At the HSE06@PBE level, Zr2GeSiO8 (P3) (+0.75% uniaxial strain along [11-20]) shows a calculated bandgap of 6.30 eV.
According to PET-MAD-S 1.6 (machine-learned potential), B3 beryllium sulfide has an average volume per atom of 14.4 Å³/atom.